Computed values

r2SCAN predicts that tetragonal Li2RbBN2 (I4/mmm) has an average electron effective mass of 0.47 m_e.